Simulation summary

| compound | case | theory | remark | result |
|---|---|---|---|---|
| underdense amorphous InGaZnO$_4$ of density 5.53 g/cm³ | O atom (neighbours Ga at 1.83 Å (which has 4 O), Zn at 1.88 Å (4 O), Zn at 1.92 Å (3 O); 2.6 Å from the defect) at interstitial H (charge 0; as H on metal; nearest metals Zn at 1.7 Å, Zn at 1.8 Å, Ga at 3.1 Å, Zn at 3.4 Å and Ga at 3.6 Å) | HSE06 on r2SCAN geometries | a learned potential made the glass; the structure isn't a minimum in HSE06; this form is never the stable one in HSE06 | s-projected atomic spin population (PAW sphere) 0.003 electrons; atomic p spin population (PAW sphere) 0.074 electrons |
| amorphous indium gallium zinc oxide with an atomic ratio of In:Ga:Zn = 1:2:1 | O atom (neighbours Ga at 1.81 Å (which has 4 O), Zn at 1.90 Å (3 O), In at 2.04 Å (5 O); 3.02 Å from the defect) at an O vacancy (charge +1; the missing O was bonded to 1 Ga and 3 Zn; nearest metals Zn at 1.8 Å, Zn at 1.8 Å, Zn at 2.1 Å, Ga at 2.7 Å and In at 3.5 Å) | HSE06 on r2SCAN geometries | a learned potential made the glass; it may ionize in a larger cell; this form is never the stable one in HSE06 | s-projected atomic spin population (PAW sphere) 0.008 electrons; atomic p spin population (PAW sphere) 0.027 electrons |
| amorphous indium gallium zinc oxide with an atomic ratio of In:Ga:Zn = 2:3:1 | In atom (neighbours O at 2.08, 2.11, 2.12, 2.13 and 2.20 Å; nearest metal Zn at 3.06 Å; 3.22 Å from the defect) at an O vacancy (charge +1; the missing O was bonded to 1 In and 2 Ga; nearest metals Ga at 1.9 Å, In at 2.6 Å, Ga at 2.8 Å, In at 3.2 Å and Ga at 3.5 Å) | r2SCAN meta-GGA | a learned potential made the glass; it may ionize in a larger cell; this form is never the stable one in HSE06 | s-projected atomic spin population (PAW sphere) 0.005 electrons; atomic p spin population (PAW sphere) 0.000 electrons; d component of the site-projected spin magnetisation (PAW sphere) 0.000 electrons |
| amorphous oxide of Ga and Zn in the atomic ratio 2:1 | O atom (neighbours Ga at 1.88 Å (which has 4 O), Ga at 1.91 Å (3 O), Ga at 1.94 Å (5 O); 2.55 Å from the defect) at an O vacancy (charge +1; the missing O was bonded to 2 Ga and 1 Zn; nearest metals Ga at 1.5 Å, Zn at 2.3 Å, Ga at 2.4 Å, Ga at 3.0 Å and Ga at 3.1 Å) | HSE06 on r2SCAN geometries | a learned potential made the glass; this form is never the stable one in HSE06 | s-projected atomic spin population (PAW sphere) 0.010 electrons; atomic p spin population (PAW sphere) 0.059 electrons |
| amorphous oxide of In and Zn in the atomic ratio 2:1 | In atom (neighbours O at 2.12, 2.14, 2.16 and 2.17 Å; nearest metal In at 3.04 Å; 4.9 Å from the defect) with the most spin in its sphere at an O vacancy holding one H (charge 0; as H on metal; the missing O was bonded to 4 In; nearest metals In at 2.0 Å, In at 2.2 Å, In at 2.2 Å, In at 2.7 Å and Zn at 3.6 Å) | LAK on r2SCAN geometries | a learned potential made the glass; it may ionize in a larger cell; this form is never the stable one in HSE06 | s-projected atomic spin population (PAW sphere) 0.073 electrons; atomic p spin population (PAW sphere) 0.055 electrons; d component of the site-projected spin magnetisation (PAW sphere) 0.006 electrons |
| amorphous indium gallium zinc oxide with an atomic ratio of In:Ga:Zn = 3:2:1 | In atom (neighbours O at 2.05, 2.13, 2.13, 2.19 and 2.22 Å; nearest metal In at 3.06 Å; 4.76 Å from the defect) at an O vacancy (charge +1; the missing O was bonded to 1 In and 2 Ga; nearest metals In at 2.1 Å, Ga at 2.2 Å, Ga at 2.4 Å, Ga at 3.2 Å and In at 3.8 Å) | HSE06 on r2SCAN geometries | a learned potential made the glass; this form is never the stable one in HSE06 | s-projected atomic spin population (PAW sphere) 0.002 electrons; atomic p spin population (PAW sphere) 0.001 electrons; d component of the site-projected spin magnetisation (PAW sphere) 0.000 electrons |
| amorphous Ga-Zn oxide (Ga:Zn = 1:5) | O atom (neighbours Ga at 1.79 Å (which has 3 O), Zn at 1.93 Å (4 O), Zn at 2.04 Å (4 O); 2.87 Å from the defect) at an O vacancy (charge +1; the missing O was bonded to 1 Ga and 2 Zn; nearest metals Ga at 1.8 Å, Zn at 1.9 Å, Zn at 2.0 Å, Zn at 3.2 Å and Ga at 3.2 Å) | r2SCAN meta-GGA | a learned potential made the glass; this form is never the stable one in HSE06 | s-projected atomic spin population (PAW sphere) 0.003 electrons; atomic p spin population (PAW sphere) 0.065 electrons |
| amorphous In-Ga-Zn oxide (In:Ga:Zn = 10:1:1) | O atom (neighbours Zn at 1.98 Å (which has 4 O), In at 2.17 Å (5 O), In at 2.19 Å (5 O), In at 2.47 Å (6 O); 2.48 Å from the defect) at interstitial H (charge 0; as H on metal; nearest metals Zn at 1.7 Å, In at 2.2 Å, In at 2.8 Å, In at 3.0 Å and Ga at 3.2 Å) | r2SCAN meta-GGA | a learned potential made the glass; the structure isn't a minimum in HSE06; this form is never the stable one in HSE06 | s-projected atomic spin population (PAW sphere) 0.004 electrons; atomic p spin population (PAW sphere) 0.100 electrons |
| amorphous oxide of In and Ga in the atomic ratio 1:5 | O atom (neighbours Ga at 1.90 Å (which has 5 O), Ga at 1.91 Å (4 O), Ga at 1.92 Å (3 O); 3.11 Å from the defect) at an O vacancy (charge +1; the missing O was bonded to 3 Ga; nearest metals Ga at 1.7 Å, Ga at 2.7 Å, Ga at 2.7 Å, Ga at 3.2 Å and Ga at 3.3 Å) | HSE06 on r2SCAN geometries | a learned potential made the glass; this form is never the stable one in HSE06 | s-projected atomic spin population (PAW sphere) 0.007 electrons; atomic p spin population (PAW sphere) 0.042 electrons |
| amorphous Ga$_2$O$_3$ | Ga atom (neighbours O at 1.86, 1.86, 1.97 and 2.01 Å; nearest metal Ga at 2.66 Å; 1.8 Å from the defect) at an O vacancy holding one H (charge 0; as H on metal; the missing O was bonded to 3 Ga; nearest metals Ga at 1.2 Å, Ga at 1.8 Å, Ga at 2.5 Å, Ga at 3.1 Å and Ga at 3.2 Å) | LAK on r2SCAN geometries | a learned potential made the glass; this form is never the stable one in HSE06 | s-projected atomic spin population (PAW sphere) 0.019 electrons; atomic p spin population (PAW sphere) 0.029 electrons; d component of the site-projected spin magnetisation (PAW sphere) 0.020 electrons |
| amorphous indium gallium zinc oxide with an atomic ratio of In:Ga:Zn = 4:1:1 | O atom (neighbours Ga at 1.91 Å (which has 5 O), Ga at 2.05 Å (4 O), In at 2.10 Å (5 O), In at 2.24 Å (6 O); 2.73 Å from the defect) at an O vacancy holding one H (charge 0; as H on metal; the missing O was bonded to 3 In and 1 Zn; nearest metals In at 1.9 Å, Ga at 1.9 Å, In at 2.5 Å, In at 3.0 Å and Zn at 3.0 Å) | HSE06 on r2SCAN geometries | a learned potential made the glass; the structure isn't a minimum in HSE06; it may ionize in a larger cell; this form is never the stable one in HSE06 | s-projected atomic spin population (PAW sphere) 0.004 electrons; atomic p spin population (PAW sphere) 0.033 electrons |
| amorphous oxide of In and Zn in the atomic ratio 5:1 | In atom (neighbours O at 2.07, 2.11, 2.11, 2.18, 2.40 and 2.44 Å; nearest metal In at 3.12 Å; 4.98 Å from the defect) at an O vacancy holding one H (charge 0; as H on metal; the missing O was bonded to 3 In and 1 Zn; nearest metals Zn at 2.1 Å, In at 2.1 Å, In at 2.2 Å, In at 2.4 Å and In at 3.4 Å) | r2SCAN meta-GGA | a learned potential made the glass; it may ionize in a larger cell; this form is never the stable one in HSE06 | s-projected atomic spin population (PAW sphere) 0.002 electrons; atomic p spin population (PAW sphere) 0.001 electrons; d component of the site-projected spin magnetisation (PAW sphere) 0.000 electrons |
| amorphous indium gallium zinc oxide with an atomic ratio of In:Ga:Zn = 5:1:6 | O atom (neighbours Ga at 1.82 Å (which has 4 O), Zn at 1.87 Å (4 O), Zn at 1.95 Å (5 O); 2.42 Å from the defect) at interstitial H (charge 0; as H on metal; nearest metals Zn at 1.6 Å, Zn at 1.8 Å, Zn at 2.4 Å, Zn at 3.2 Å and Zn at 3.3 Å) | LAK on r2SCAN geometries | a learned potential made the glass; the structure isn't a minimum in HSE06; this form is never the stable one in HSE06 | s-projected atomic spin population (PAW sphere) 0.004 electrons; atomic p spin population (PAW sphere) 0.117 electrons |
| amorphous indium gallium zinc oxide with an atomic ratio of In:Ga:Zn = 1:1:2 | Ga atom (neighbours O at 1.85, 1.85 and 1.86 Å; nearest metal Ga at 3.10 Å; 1.73 Å from the defect) with the most spin in its sphere at an O vacancy (charge +1; the missing O was bonded to 1 In, 1 Ga and 2 Zn; nearest metals Ga at 1.7 Å, Zn at 2.2 Å, In at 2.4 Å, Zn at 2.9 Å and Ga at 3.2 Å) | LAK on r2SCAN geometries | a learned potential made the glass; this form is never the stable one in HSE06 | s-projected atomic spin population (PAW sphere) 0.083 electrons; atomic p spin population (PAW sphere) 0.100 electrons; d component of the site-projected spin magnetisation (PAW sphere) 0.006 electrons |
| amorphous In-Ga-Zn oxide (In:Ga:Zn = 4:2:3) | In atom (neighbours O at 2.14, 2.15, 2.16, 2.17, 2.21 and 2.27 Å; nearest metal Zn at 3.20 Å; 4.55 Å from the defect) at an O vacancy (charge +1; the missing O was bonded to 2 In and 2 Zn; nearest metals In at 1.9 Å, Zn at 2.2 Å, In at 2.3 Å, Zn at 2.6 Å and In at 3.4 Å) | LAK on r2SCAN geometries | a learned potential made the glass; this form is never the stable one in HSE06 | s-projected atomic spin population (PAW sphere) 0.001 electrons; atomic p spin population (PAW sphere) 0.001 electrons; d component of the site-projected spin magnetisation (PAW sphere) 0.001 electrons |
| amorphous oxide of In and Ga in the atomic ratio 1:2 | In atom (neighbours O at 2.12, 2.13, 2.15, 2.16 and 2.22 Å; nearest metal Ga at 3.15 Å; 4.81 Å from the defect) at an O vacancy (charge +1; the missing O was bonded to 2 Ga; nearest metals Ga at 1.7 Å, Ga at 1.9 Å, Ga at 2.6 Å, In at 3.3 Å and In at 3.6 Å) | r2SCAN meta-GGA | a learned potential made the glass; this form is never the stable one in HSE06 | s-projected atomic spin population (PAW sphere) 0.004 electrons; atomic p spin population (PAW sphere) 0.004 electrons; d component of the site-projected spin magnetisation (PAW sphere) 0.003 electrons |
| amorphous oxide of Ga and Zn in the atomic ratio 1:2 | Zn atom (neighbours O at 1.96, 1.98, 2.00 and 2.21 Å; nearest metal Ga at 2.88 Å; 2.46 Å from the defect) at an O vacancy (charge +1; the missing O was bonded to 2 Ga and 1 Zn; nearest metals Ga at 1.7 Å, Zn at 1.9 Å, Zn at 2.5 Å, Ga at 3.2 Å and Zn at 3.6 Å) | LAK on r2SCAN geometries | a learned potential made the glass; this form is never the stable one in HSE06 | s-projected atomic spin population (PAW sphere) 0.002 electrons; atomic p spin population (PAW sphere) 0.003 electrons; d component of the site-projected spin magnetisation (PAW sphere) 0.006 electrons |
| amorphous oxide of Ga and Zn in the atomic ratio 5:1 | Ga atom (neighbours O at 1.88, 1.88, 2.03 and 2.06 Å; nearest metal Ga at 2.85 Å; 2.18 Å from the defect) with the most spin in its sphere at an O vacancy holding two H (charge +1; as one H on metal and a hydroxyl; the missing O was bonded to 3 Ga; nearest metals Ga at 1.8 Å, Ga at 1.9 Å, Ga at 2.3 Å, Zn at 2.8 Å and Ga at 3.0 Å) | HSE06 on r2SCAN geometries | a learned potential made the glass; this form is never the stable one in HSE06 | s-projected atomic spin population (PAW sphere) 0.155 electrons; atomic p spin population (PAW sphere) 0.110 electrons; d component of the site-projected spin magnetisation (PAW sphere) 0.009 electrons |
| amorphous indium gallium zinc oxide with an atomic ratio of In:Ga:Zn = 2:1:2 | Ga atom (neighbours O at 1.84, 1.85 and 1.89 Å; nearest metal Zn at 3.12 Å; 1.8 Å from the defect) with the most spin in its sphere at an O vacancy (charge +1; the missing O was bonded to 2 In, 1 Ga and 1 Zn; nearest metals Ga at 1.8 Å, Zn at 1.9 Å, In at 2.7 Å, In at 2.8 Å and Zn at 3.3 Å) | LAK on r2SCAN geometries | a learned potential made the glass; this form is never the stable one in HSE06 | s-projected atomic spin population (PAW sphere) 0.047 electrons; atomic p spin population (PAW sphere) 0.060 electrons; d component of the site-projected spin magnetisation (PAW sphere) 0.011 electrons |
| amorphous In-Ga-Zn oxide (In:Ga:Zn = 3:1:2) | O atom (neighbours Zn at 1.93 Å (which has 5 O), Zn at 1.97 Å (4 O), In at 2.13 Å (5 O), In at 2.17 Å (6 O); 2.39 Å from the defect) at interstitial H (charge 0; as H on metal; nearest metals Zn at 1.7 Å, In at 1.9 Å, In at 2.8 Å, Zn at 2.9 Å and Zn at 3.0 Å) | HSE06 on r2SCAN geometries | a learned potential made the glass; the structure isn't a minimum in HSE06; this form is never the stable one in HSE06 | s-projected atomic spin population (PAW sphere) 0.004 electrons; atomic p spin population (PAW sphere) 0.127 electrons |
| amorphous indium gallium zinc oxide with an atomic ratio of In:Ga:Zn = 1:4:1 | In atom (neighbours O at 2.07, 2.08, 2.09, 2.10 and 2.29 Å; nearest metal Ga at 3.05 Å; 6.28 Å from the defect) at an O vacancy holding one H (charge 0; as H on metal; the missing O was bonded to 1 In, 1 Ga and 2 Zn; nearest metals Zn at 1.7 Å, Zn at 1.9 Å, Ga at 2.2 Å, In at 2.4 Å and Ga at 3.5 Å) | HSE06 on r2SCAN geometries | a learned potential made the glass; this form is never the stable one in HSE06 | s-projected atomic spin population (PAW sphere) 0.003 electrons; atomic p spin population (PAW sphere) 0.002 electrons; d component of the site-projected spin magnetisation (PAW sphere) 0.001 electrons |
| amorphous oxide of In and Ga in the atomic ratio 1:1 | O atom (neighbours Ga at 1.81 Å (which has 3 O), Ga at 1.96 Å (5 O), In at 2.19 Å (5 O); 3.11 Å from the defect) at an O vacancy (charge +1; the missing O was bonded to 1 In and 2 Ga; nearest metals Ga at 1.8 Å, Ga at 1.9 Å, In at 2.3 Å, In at 3.5 Å and Ga at 3.6 Å) | HSE06 on r2SCAN geometries | a learned potential made the glass; this form is never the stable one in HSE06 | s-projected atomic spin population (PAW sphere) 0.004 electrons; atomic p spin population (PAW sphere) 0.045 electrons |
| amorphous oxide of In and Ga in the atomic ratio 3:1 | O atom (neighbours Ga at 2.06 Å (which has 4 O), In at 2.09 Å (4 O), In at 2.20 Å (6 O), In at 2.63 Å (6 O); 2.82 Å from the defect) at an O vacancy (charge +1; the missing O was bonded to 3 In and 1 Ga; nearest metals Ga at 1.7 Å, In at 1.9 Å, In at 2.4 Å, In at 3.2 Å and Ga at 3.4 Å) | LAK on r2SCAN geometries | a learned potential made the glass; it may ionize in a larger cell; this form is never the stable one in HSE06 | s-projected atomic spin population (PAW sphere) 0.014 electrons; atomic p spin population (PAW sphere) 0.068 electrons |
| amorphous indium gallium zinc oxide with an atomic ratio of In:Ga:Zn = 1:3:6 | Ga atom (neighbours O at 1.82, 1.84 and 1.88 Å; nearest metal Ga at 2.72 Å; 2.82 Å from the defect) with the most spin in its sphere at an O vacancy holding one H (charge 0; as H on metal; the missing O was bonded to 1 Ga and 3 Zn; nearest metals Ga at 1.8 Å, Zn at 1.9 Å, Zn at 2.4 Å, Zn at 2.7 Å and Ga at 2.9 Å) | HSE06 on r2SCAN geometries | a learned potential made the glass; it may ionize in a larger cell; this form is never the stable one in HSE06 | s-projected atomic spin population (PAW sphere) 0.071 electrons; atomic p spin population (PAW sphere) 0.071 electrons; d component of the site-projected spin magnetisation (PAW sphere) 0.018 electrons |
| amorphous oxide of In and Zn in the atomic ratio 1:3 | H atom (neighbours Zn at 1.80 Å (which has 3 O), Zn at 1.81 Å (4 O); nearest O at 2.33 and 2.49 Å) at an O vacancy holding two H (charge +1; as two H on metals; the missing O was bonded to 1 In and 3 Zn; nearest metals In at 1.9 Å, Zn at 2.1 Å, Zn at 2.2 Å, Zn at 2.4 Å and In at 3.3 Å) | LAK on r2SCAN geometries | a learned potential made the glass; the structure isn't a minimum in HSE06; this form is never the stable one in HSE06 | s-projected atomic spin population (PAW sphere) 0.169 electrons |
| amorphous indium gallium zinc oxide with an atomic ratio of In:Ga:Zn = 2:1:3 | Ga atom (neighbours O at 1.85, 1.86 and 1.91 Å; nearest metal Zn at 3.07 Å; 1.67 Å from the defect) with the most spin in its sphere at an O vacancy (charge +1; the missing O was bonded to 1 Ga and 2 Zn; nearest metals Ga at 1.7 Å, Zn at 2.0 Å, Zn at 2.1 Å, Zn at 3.0 Å and Ga at 3.5 Å) | HSE06 on r2SCAN geometries | a learned potential made the glass; this form is never the stable one in HSE06 | s-projected atomic spin population (PAW sphere) 0.107 electrons; atomic p spin population (PAW sphere) 0.110 electrons; d component of the site-projected spin magnetisation (PAW sphere) 0.006 electrons |
| amorphous oxide of Ga and Zn in the atomic ratio 1:1 | Ga atom (neighbours O at 1.89, 1.95, 1.95, 1.95 and 2.01 Å; nearest metal Ga at 3.10 Å; 2.7 Å from the defect) at interstitial H (charge 0; as H on metal; nearest metals Zn at 1.8 Å, Ga at 2.6 Å, Ga at 2.7 Å, Ga at 2.8 Å and Ga at 2.9 Å) | r2SCAN meta-GGA | a learned potential made the glass; this form is never the stable one in HSE06 | s-projected atomic spin population (PAW sphere) -0.001 electrons; atomic p spin population (PAW sphere) -0.001 electrons; d component of the site-projected spin magnetisation (PAW sphere) 0.000 electrons |
| amorphous In-Zn oxide (In:Zn = 1:5) | In atom (neighbours O at 2.09, 2.13, 2.16, 2.18 and 2.21 Å; nearest metal Zn at 2.97 Å; 4.91 Å from the defect) at an O vacancy (charge +1; the missing O was bonded to 1 In and 4 Zn; nearest metals Zn at 2.0 Å, Zn at 2.0 Å, Zn at 2.0 Å, In at 2.5 Å and Zn at 2.7 Å) | r2SCAN meta-GGA | a learned potential made the glass; it may ionize in a larger cell; this form is never the stable one in HSE06 | s-projected atomic spin population (PAW sphere) 0.002 electrons; atomic p spin population (PAW sphere) 0.000 electrons; d component of the site-projected spin magnetisation (PAW sphere) 0.000 electrons |
| amorphous In-Ga-Zn oxide (In:Ga:Zn = 3:1:1) | O atom (neighbours Ga at 1.86 Å (which has 4 O), Ga at 1.91 Å (3 O), In at 2.07 Å (5 O); 2.64 Å from the defect) at an O vacancy holding one H (charge 0; as H on metal; the missing O was bonded to 3 In and 1 Ga; nearest metals Ga at 1.6 Å, In at 2.3 Å, In at 2.5 Å, In at 3.6 Å and Ga at 3.8 Å) | r2SCAN meta-GGA | a learned potential made the glass; it may ionize in a larger cell; this form is never the stable one in HSE06 | s-projected atomic spin population (PAW sphere) 0.014 electrons; atomic p spin population (PAW sphere) 0.048 electrons |
| amorphous indium gallium zinc oxide with an atomic ratio of In:Ga:Zn = 1:3:2 | Ga atom (neighbours O at 1.82, 1.84 and 1.86 Å; nearest metal Ga at 3.04 Å; 1.7 Å from the defect) at an O vacancy (charge +1; the missing O was bonded to 3 Ga; nearest metals Ga at 1.7 Å, Ga at 1.8 Å, Ga at 1.9 Å, Zn at 3.5 Å and Zn at 3.5 Å) | r2SCAN meta-GGA | a learned potential made the glass; this form is never the stable one in HSE06 | s-projected atomic spin population (PAW sphere) 0.030 electrons; atomic p spin population (PAW sphere) 0.045 electrons; d component of the site-projected spin magnetisation (PAW sphere) 0.014 electrons |